Simulation summary

c-In₂O₃, Cd(In) center, charge +1, spin 1, on the In site with 6 O at a mean 2.19 Å, about C2 symmetry, nucleus: In with 6 O at 2.13 to 2.22 Å, 4.33 Å from the atom with the most spin, mean of 2 alike
functional: HSE
remark: a lower, rearranged state exists; the isotropic part lacks core polarization
smallest-magnitude principal component of the indium-115 hyperfine interaction: -23.3 MHz
indium-115 hyperfine tensor eigenvalue with the second-largest absolute value: -24.8 MHz
principal ¹¹⁵In hyperfine coupling constant of largest magnitude: -25.1 MHz